First-principles data

Crystal, Space group, Case, Functional, Remark, Result
monoclinic zirconium dioxide, No. 14, "Os_{Zr}, charge 0, spin 1, about C1 symmetry, nucleus: Zr with 7 O at 2.06 to 2.33 Å, 3.36 Å from the atom with the most spin", HSE06, not checked against measurements, ⁹¹Zr quadrupole coupling constant C_Q -26.1 MHz; asymmetry of the EFG tensor 0.36
HZO, No. 7, "S_{O}, polar orthorhombic phase, Hf and Zr in alternate (001) planes, charge +1, spin 1/2, on the O site with 2 Hf and 1 Zr at a mean 2.11 Å, about C1 symmetry, nucleus: Zr with 6 O at 2.03 to 2.35 Å and 1 S at 2.50 Å, 2.5 Å from the atom with the most spin", PBEsol on HSE06 geometries, this charge is never the stable one, ⁹¹Zr quadrupole coupling constant C_Q -35.9 MHz; spin density integrated over the atom's Voronoi cell -0.004 electrons